Computed values

r²SCAN gives the (100) face of CdZn4Se4S in Imm2 (CdZn4Se4S-terminated, with CdZn4Se4S beneath, from the bulk band edges) an ionization energy of 6.00 eV.
r²SCAN gives the (110) face of Cu2Ga2TeSe3 in C2 (Cu-terminated, with Se beneath, from the bulk band edges) an ionization energy of 4.85 eV.
r²SCAN+rVV10 gives the (10-1) surface of C3H6N7NaO2 in C2/c (ending in half a plane of Na over N, from the bulk band edges) an ionization energy of 6.54 eV.
r²SCAN gives the (11-20) face of Rb2PdC2 in P-3m1 (Rb2PdC2-terminated, with Rb2PdC2 beneath, from the bulk band edges) an ionization energy of 2.91 eV.